First-principles data

- Ba₃InBi₃ in P6₃/m, no. 176: r2SCAN+rVV10 mean Bader charge (Ba) 1.30 e, mean Bader charge (In) 0.16 e, mean Bader charge (Bi) -1.35 e
- Ti₆GaSb in Amm2, no. 38: r2SCAN meta-GGA mean Bader charge (Ti) 0.57 e, mean Bader charge (Ga) -1.57 e, mean Bader charge (Sb) -1.85 e
- Rb3LiNp2Se6 in C2/m: r2SCAN+rVV10 mean Bader charge (Rb) 0.79 e, mean Bader charge (Li) 0.92 e, mean Bader charge (Np) 1.93 e, mean Bader charge (Se) -1.19 e
- Ca₄InSi₃ in Pmm2, no. 25: r2SCAN meta-GGA mean Bader charge (Ca) 1.36 e, mean Bader charge (In) -1.16 e, mean Bader charge (Si) -1.42 e
- CuCo₂O₄ (copper cobaltite) in I4₁/amd, no. 141: r2SCAN+U mean Bader charge (Cu) 1.23 e, mean Bader charge (Co) 1.51 e, mean Bader charge (O) -1.06 e
- Pa₂O₃Br₄ in C2/m, no. 12: r2SCAN+rVV10 mean Bader charge (Pa) 2.82 e, mean Bader charge (O) -1.13 e, mean Bader charge (Br) -0.57 e
- Ba2Au6Si3 in P-62m: r2SCAN meta-GGA mean Bader charge (Ba) 1.34 e, mean Bader charge (Au) -0.68 e, mean Bader charge (Si) 0.47 e
- SrAg₂GaGe in Imm2, no. 44: r2SCAN meta-GGA mean Bader charge (Sr) 1.41 e, mean Bader charge (Ag) -0.41 e, mean Bader charge (Ga) 0.04 e, mean Bader charge (Ge) -0.64 e
- HfNbZn₆ in P4/mmm, no. 123: r2SCAN meta-GGA mean Bader charge (Hf) 1.38 e, mean Bader charge (Nb) 0.81 e, mean Bader charge (Zn) -0.37 e
- CrVO₄ (chromium orthovanadate) in P2₁, no. 4: r2SCAN+U mean Bader charge (Cr) 1.93 e, mean Bader charge (V) 2.37 e, mean Bader charge (O) -1.08 e
- CuH₃IO₆·H₂O in P2₁2₁2₁, no. 19: r2SCAN+rVV10 mean Bader charge (Cu) 1.28 e, mean Bader charge (H) 0.65 e, mean Bader charge (I) 3.64 e, mean Bader charge (O) -1.17 e
- Rb₂MnVS₄ in Fddd, no. 70: r2SCAN+rVV10 mean Bader charge (Rb) 0.84 e, mean Bader charge (Mn) 1.09 e, mean Bader charge (V) 1.51 e, mean Bader charge (S) -1.07 e
- Au₃Zn in I4₁/acd, no. 142: r2SCAN meta-GGA mean Bader charge (Au) -0.23 e, mean Bader charge (Zn) 0.69 e
- TiTeSe₄ in P2/m, no. 10: r2SCAN+rVV10 mean Bader charge (Ti) 1.73 e, mean Bader charge (Te) 0.93 e, mean Bader charge (Se) -0.67 e
- BaCuSn₃ in I4mm, no. 107: r2SCAN meta-GGA mean Bader charge (Ba) 1.26 e, mean Bader charge (Cu) -0.34 e, mean Bader charge (Sn) -0.31 e
- Ti₂Ir₅Pt in Pbam, no. 55: r2SCAN meta-GGA mean Bader charge (Ti) 1.65 e, mean Bader charge (Ir) -0.53 e, mean Bader charge (Pt) -0.65 e
- Mn₂AuI₈ in C2/m, no. 12: r2SCAN+U+rVV10 mean Bader charge (Mn) 1.20 e, mean Bader charge (Au) 0.15 e, mean Bader charge (I) -0.32 e
- Cu₆GeTaS₈ in P6₃mc, no. 186: r2SCAN meta-GGA mean Bader charge (Cu) 0.54 e, mean Bader charge (Ge) 1.32 e, mean Bader charge (Ta) 1.86 e, mean Bader charge (S) -0.80 e
- Hg₂CdTe₃ in Cc, no. 9: r2SCAN+rVV10 mean Bader charge (Hg) 0.18 e, mean Bader charge (Cd) 0.59 e, mean Bader charge (Te) -0.31 e
- CaIrSn5 in P4/mmm: r2SCAN meta-GGA mean Bader charge (Ca) 1.36 e, mean Bader charge (Ir) -1.26 e, mean Bader charge (Sn) -0.02 e
- LaMn₃Sc₄O₁₂ in Im-3, no. 204: r2SCAN+U mean Bader charge (La) 2.13 e, mean Bader charge (Mn) 1.79 e, mean Bader charge (Sc) 2.10 e, mean Bader charge (O) -1.32 e
- Hf₂TiPdN in P4/mmm, no. 123: r2SCAN meta-GGA mean Bader charge (Hf) 1.55 e, mean Bader charge (Ti) 1.30 e, mean Bader charge (Pd) -2.27 e, mean Bader charge (N) -2.13 e
- HfNbMo in Amm2: r2SCAN meta-GGA mean Bader charge (Hf) 1.24 e, mean Bader charge (Nb) -0.27 e, mean Bader charge (Mo) -0.97 e
- MgTi₃ in P-6m2, no. 187: r2SCAN meta-GGA mean Bader charge (Mg) 1.21 e, mean Bader charge (Ti) -0.40 e